Simulation summary

MgNiO₂ (Pmmm), -4.5% uniaxial strain along [001], other dimensions held | PBEsol | total magnetic moment per atom: 0.0 Bohr magnetons per atom
MnFe2Co3 (P4/mmm) | HSE06 | total magnetic moment per atom: 2.4 Bohr magnetons per atom
Gd2BiO2 (I4/mmm), +2% biaxial strain in the (001) plane | BLYP+U | total magnetic moment per atom: 2.8 Bohr magnetons per atom
Co4Al3Ge (P4/mmm) | BEEF-vdW | total magnetic moment per atom: 0.2 Bohr magnetons per atom
VPb2Br6 (C2/m) | r²SCAN+rVV10 | total magnetic moment per atom: 0.3 Bohr magnetons per atom
O₄V₃ (I4/mmm) | PBEsol+SOC (remark: doubtful) | total magnetic moment per atom: 0.2 Bohr magnetons per atom
Al₃Fe₅ (Im-3m) | PBEsol | total magnetic moment per atom: 0.5 Bohr magnetons per atom
BrOV (Pmmn) | r²SCAN+D3(BJ)-ATM | total magnetic moment per atom: 0.7 Bohr magnetons per atom